First-principles data

ordered HgS$_{0.5}$Se$_{0.5}$ (P3m1, #156) | PET-MAD-S 1.6 (machine-learned potential) | formation energy from the elements -0.23 eV atom⁻¹
ordered Sn$_{0.5}$Ge$_{0.5}$Se$_2$ (P$\bar{4}$2c, #112) | revTPSS | formation energy from the elements -0.32 eV atom⁻¹
silver mercury indium sulfide AgHg$_2$InS$_4$ (Cm, #8) | AM05 | formation energy from the elements -0.33 eV atom⁻¹
BeHg3S2Se2 (R3m) | DFT-PBEsol | formation energy from the elements -0.24 eV atom⁻¹
V$_2$MoAl intermetallic (P4$_2$/mmc, #131) | PET-OMat-S (machine-learned potential) | formation energy from the elements -0.17 eV atom⁻¹
W$_2$Ru$_7$Co$_3$ intermetallic (Pm, #6) | DFT-HSE06 (remark: doubtful: it includes the strain energy of another functional's geometry) | formation energy from the elements 0.11 eV atom⁻¹
aluminum niobium carbide AlNbC$_2$ (P4/mmm, #123) | DFT-r2SCAN | formation energy from the elements -0.18 eV atom⁻¹
samarium oxyfluoride (R$\bar{3}$m, #166) | SevenNet-l3i5 (machine-learned potential) | formation energy from the elements -3.85 eV atom⁻¹
ordered GeSe$_{0.25}$Te$_{0.75}$ (Pm, #6) | DFT-PBEsol | formation energy from the elements -0.13 eV atom⁻¹
CaAs$_2$O$_4$ (I4/mmm, #139) | SCAN | formation energy from the elements -1.74 eV atom⁻¹
calcium platinum zinc germanide CaPt$_2$ZnGe (P4/nmm, #129) | DFT-HSE06 | formation energy from the elements -0.85 eV atom⁻¹
Ba2CuO2Cl2 (I4/mmm) | rev-vdW-DF2 | formation energy from the elements -2.30 eV atom⁻¹
D03 Fe$_3$Ge | RPA@PBEsol (remark: doubtful: it includes the strain energy of another functional's geometry) | formation energy from the elements -0.09 eV atom⁻¹
Sr$_8$Ir$_4$CoCu$_3$ intermetallic (R3m, #160) | DFT-PBEsol | formation energy from the elements -0.11 eV atom⁻¹
WCo$_3$ intermetallic (P4/mmm, #123) | MACE-MPA-0 (machine-learned potential) | formation energy from the elements 0.09 eV atom⁻¹
molybdenum cobalt silicide MoCoSi (P4/nmm, #129) | r2SCAN-L | formation energy from the elements -0.33 eV atom⁻¹
Al$_4$NiPtAgCu (Pmmm, #47) | vdW-DF-C09 (remark: doubtful: it includes the strain energy of another functional's geometry) | formation energy from the elements -0.47 eV atom⁻¹
Ga$_2$Li$_2$SiS$_6$ (Cc, #9) | DFT-PBEsol | formation energy from the elements -0.94 eV atom⁻¹
lead mercury selenide PbHgSe$_2$ (I$\bar{4}$2d, #122) | DFT (LDA) | formation energy from the elements -0.17 eV atom⁻¹
Rh$_5$TlAl$_4$ intermetallic (P4/mmm, #123) | PET-OMat-S (machine-learned potential) | formation energy from the elements -0.84 eV atom⁻¹
Pt$_2$Cu$_3$ intermetallic (I4/mmm, #139) | DFT-PBEsol | formation energy from the elements -0.11 eV atom⁻¹
LaMg$_5$ intermetallic (F$\bar{4}$3m, #216) | DFT-HSE06 | formation energy from the elements -0.04 eV atom⁻¹
HgPb$_2$SeTe$_2$ (I4/mmm, #139) | DFT-r2SCAN | formation energy from the elements -0.35 eV atom⁻¹
Fe$_2$Rh$_5$Pt intermetallic (I4/mmm, #139) | DFT-PBEsol | formation energy from the elements -0.07 eV atom⁻¹